isolated neutral Mn–Se diatomic system, most stable electronic state found within the spin-unrestricted approach by scalar-relativistic r2SCAN -> ⟨S²⟩ at 0.6 Å 0.76, ⟨S²⟩ at 0.7 Å 3.76, ⟨S²⟩ at 0.8 Å 3.76, ⟨S²⟩ at 0.9 Å 3.76, ⟨S²⟩ at 1 Å 3.76, ⟨S²⟩ at 1.1 Å 8.76
zinc-blende GaP in F-43m, interstitial Ti by HSE06 -> minimum Ti–Ga interatomic distance in charge state +2 2.57 Å, minimum Ti–Ga interatomic distance in charge state +1 2.54 Å, minimum Ti–Ga interatomic distance in charge state 0 2.46 Å
gas-phase dissociation SnH2Me2 → SnH2Me + CH3 by CCSD(T)//ωB97X-D3(BJ) (remark: not checked against measurements) -> dissociation energy at 0 K 2.96 eV
the gas-phase reaction SiH2F2 → SiH2F + F by PBE0-D3(BJ) -> d_reactant(Si-F), leaving ligand 1.586 Å, total Wiberg-Mayer bond order to the leaving ligand 0.68, relaxed force constant of the breaking bond 554 N/m, sum of Bader atomic charges over the leaving ligand in the reactant -0.85 e, electronic dissociation energy with fragments kept at their geometries in the reactant 647 kJ mol⁻¹
diamond cubic Si in Fd-3m, aluminum–vacancy pair, spin magnetic moments of 2 and 1 μB in charge states -1 and -2, respectively by DD-r2SCAN (remark: the spin is unsure; it has rearranged away from the named sites; such values missed their lab check) -> ΔE_rel at q = -1, initial geometry q = -2 0.06 eV, Huang–Rhys factor S for relaxation in charge state -1 from the geometry of charge state -2 5.1, ħΩ (charge -1, -1/-2 configuration coordinate) 12 meV, ΔE_rel at q = -2, initial geometry q = -1 0.13 eV, Huang–Rhys factor S for relaxation in charge state -2 from the geometry of charge state -1 6.8, ħΩ (charge -2, -1/-2 configuration coordinate) 19 meV
one Pd atom on free-standing graphene with a divacancy whose 4 rim atoms are alternately substituted by N and O by HSE06+rVV10 on r2SCAN+rVV10 geometries (remark: the same calculation in r2SCAN+rVV10 missed its lab check) -> binding energy at the most stable site, relative to the free atom (positive = bound) 1.54 eV, energy at the global minimum site vs. adatom on the pristine sheet -0.36 eV
InGaZnO4 (amorphous, quench rate = 270 K/ps), Zn atom (bonded to 4 O at 1.95 to 1.98 Å), sample 6, generated by quenching, no defect introduced by HSE06 on r2SCAN geometries (remark: such values missed their lab check; a learned potential made the glass) -> ⁶⁷Zn quadrupolar coupling constant C_Q 8.2 MHz
amorphous Si3N4 with surface densities of 4.3 NH2 and 4.3 NH per nm², reaction [C5H7O2]* + Mo(C6H6)2 → [C5H7O2]Mo(C6H6)* + C6H6 at a full inhibitor layer of acetylacetone (enol) (bound by Hacac + NH2* → C5H7O2* + NH3; 3.4 per nm²), less one molecule per cell,, 1.16 nm² supercell by rev-vdW-DF2//r2SCAN+rVV10 (remark: not checked against measurements; a structure isn't fully relaxed; its edge-sharing tetrahedra may be unusually reactive; one patch of a glass that a learned potential made; the slab has a lower form) -> reaction energy from the separated reactants to the separated products 0.35 eV
barium-doped HfO2, antipolar orthorhombic phase (Pbca), 3.12% of cation sites doped, 1.56% of oxygen sites vacant as compensation, εxx = εyy = -3% referred to the polar phase's (001) plane, this phase's own lowest-energy orientation, one SQS realization, Hf31BaO63 by LDA (remark: not checked against measurements) -> shortest pseudocubic lattice parameter 4.829 Å, second-longest pseudocubic lattice parameter 5.046 Å, length of the longest pseudocubic cell edge 5.243 Å
SiI3N(CH3)2* dissociation to SiI2N(CH3)2* + I* over the hexagonal MoSi2(10-11) surface with Si termination by r2SCAN+rVV10//rev-vdW-DF2 (remark: not checked against measurements; the surface itself rearranges) -> reaction energy relative to isolated adsorbed species, without coadsorbate interactions -1.76 eV
heavily arsenic-doped silicon (Fd-3m, 3.12% of sites substituted, 1.5×10²¹ cm⁻³), regularly spaced neutral dopants, constrained to the pristine r2SCAN cell, no SO coupling by HSE06 on r2SCAN geometries (remark: not checked against measurements) -> doped-to-undoped band velocity ratio at the Fermi surface, corrected for supercell band folding 1, unfolded spectral weight at the Fermi level 90 %, As contribution to the band at the Fermi level 7.0 %, fraction of the band on the replaced host atom prior to doping, at the Fermi surface 3.1 %
tantalum carbide TaC in Fm-3m, germanium diffusing by the vacancy mechanism, C-site substitutional–vacancy pair, vacancy also on the C site by PBEsol on r2SCAN geometries (remark: not checked against measurements; activation energies built on it missed their lab check) -> activation energy for migration in three dimensions 3.70 eV, highest transition-state energy among the impurity hops, referenced to the ground-state impurity–vacancy complex 3.70 eV
surface-bound N(CH3)3 on aluminum-terminated RuAl(100) by r2SCAN+rVV10//rev-vdW-DF2 (remark: the same calculation in rev-vdW-DF2 missed its lab check) -> ΔE_ads (negative for stable adsorption) -1.07 eV, formation energy w.r.t. CH4(g) + NH3(g) + H2(g) 1.89 eV
the Σ37 (610)[001] symmetric tilt grain boundary in fcc Au by PBEsol (remark: not checked against measurements; a lower structure may exist) -> ideal work of separation 1.94 J/m^2
HfBr4/H(1 ML, fcc)/Ru(0001), associative (non-dissociative) adsorption at 0.99 nm⁻² by r2SCAN+rVV10 -> shortest adsorbate-surface Br(ads)···Ru(surf) contact (non-bonded) 4.01 Å, largest change in Br-Hf bond length on adsorption 0.003 Å
4H-SiC, oxygen interstitial defect next to the carbon self-interstitial, 4H structure, spin-1/2 center with net charge -1 and roughly Cs symmetry by DD-PBE0 on HSE06 geometries -> N↑ − N↓ summed over all C atoms 0.80 electrons, N↑ − N↓ summed over all O atoms 0.01 electrons, N↑ − N↓ summed over all Si atoms 0.19 electrons
intermetallic Al3Ni in Pnma, off-stoichiometric, +0.2 at.% Ni by RPBE + dilute-defect thermodynamics (remark: the same calculation in r2SCAN missed its lab check on diffusion in compounds) -> c-axis effective activation energy for diffusion mediated by Al vacancies at 300 °C, E_f + Em 1.47 eV, c-axis effective activation energy for diffusion mediated by Al interstitials at 300 °C, E_f + Em 2.73 eV, c-axis effective activation energy for diffusion mediated by Ni interstitials at 300 °C, E_f + Em 1.60 eV
the reaction SiH3OC(CH3)(CHC(CH3)(O))* → acac* + SiH3* on Si-terminated CoSi2(111), acac: acetylacetonate by RPBE//rev-vdW-DF2 (remark: a lower, chelated state may have been missed; the reactant is unbound in this method, so this means little) -> forward barrier Ea,fwd, referenced to the adsorbed reactant 0.39 eV
*HCOOH + *F → *HCOO + *HF on Mo(111) by optB88-vdW//rev-vdW-DF2 (remark: the same calculation in rev-vdW-DF2 missed its lab check) -> ETS − EIS, with the reactants adsorbed separately as the initial state 0.52 eV
pre-reaction complex of the gas-phase ligand exchange Si(OCH3)4 + AlH3 → SiH(OCH3)3 + AlH2(CH3O), in the singlet electronic state by ωB97X-D3(BJ) -> r_Al–O (bond formed during the reaction) 1.96 Å, Mayer bond index of the Al-O bond that the reaction creates 0.45
reaction Ti(NH2)(Cp)* + H* → Ti(NH2)* + CpH* on N/Ti-terminated TiN(100) by rev-vdW-DF2 (remark: this method puts whole depositions too far uphill) -> reaction energy relative to isolated adsorbed species, without coadsorbate interactions 2.30 eV
amorphous HfO2 with 6.7 OH per nm², reaction O-H* + HfI4 → O-HfI3* + HI at a full inhibitor layer of butanethiol (bound by BuSH + OH* → C4H9S* + H2O; 3.3 per nm²), less one molecule per cell,, 1.19 nm² cell, gas at 10 Pa by transition-state theory on ωB97M-V//r2SCAN+rVV10 (remark: not checked against measurements; one patch of a glass that a learned potential made; the separated products may be too high; with estimated vibrations) -> Arrhenius activation energy for desorption of the gaseous product at 250 °C 0.42 eV, decadic logarithm of the rate constant for release of the gaseous product from the surface in s⁻¹ at 250 °C 11.5
bare W(110) surface, reaction MoO2(acac)2 → C10H13MoO6* + H* (by C-H scission; MoO2(acac)2 = bis(acetylacetonato)dioxomolybdenum), 1.48 nm² supercell, gas pressure 10 Pa by transition-state theory on rev-vdW-DF2//r2SCAN+rVV10 (remark: this method missed its lab check on sticking probabilities; other bonds change too; the adsorbed molecule has a nearly broken bond) -> log₁₀ of the net reaction rate per surface site (s⁻¹) at 150 °C, side reactions ignored 4.2, log₁₀ of the net reaction rate per surface site (s⁻¹) at 250 °C, side reactions ignored 4.1, log₁₀ of the net reaction rate per surface site (s⁻¹) at 350 °C, side reactions ignored 4.1, log₁₀ of the net reaction rate per surface site (s⁻¹) at 450 °C, side reactions ignored 4.0
freestanding (100)-oriented cubic fluorite CeO2 (Fm-3m) film 6 cation layers thick, 29 Å² surface cell, 1 NH3 added to each of the top and bottom faces by r2SCAN+rVV10 (remark: not checked against measurements; sensitive to the arrangement of H; the k-mesh can miss a band edge) -> EA (bulk band edge, mean of both faces) 4.19 eV